Simulation summary

crystal  system  method  remark  common logarithm of the forward rate coefficient in s⁻¹, with zero-point correction, at 125 °C  common logarithm of the forward rate coefficient in s⁻¹, with zero-point correction, at 400 °C  log10(k_rev/s⁻¹) with zero-point energy correction at 125 °C  log10(k_rev/s⁻¹) with zero-point energy correction at 400 °C
an O vacancy near the interface of amorphous Al2O3 on amorphous InGaZn4O7  0.4 Å into the amorphous Al2O3 from interface 2, total charge +1, reaction: H in the O vacancy → the vacancy + H on a nearby anion  r2SCAN + transition-state theory with a kT/h prefactor  one path at one site in one model; not checked against measurements  -2.9  3.8  7.1  9.7